Simulation summary

[r2SCAN] La₂Pt₈As [Amm2]: magnetic moment = 0.00 μB/atom
[r2SCAN] LiLaF4 [I41/a]: magnetic moment = 0.00 μB/atom